Simulation summary

Task: estimate the LAK on r2SCAN geometries result for an O atom (bonded to 1 In, 1 Ga and 1 Zn at 1.84 to 2.09 Å) (the lower in coupling of 2 such) in low-density amorphous InGaZnO4 (4.75 g/cm³) (defect-free, quenched sample 2) (remark: such values missed their lab check; a learned potential made the glass).
Answer: C_Q(¹⁷O) -3.20 MHz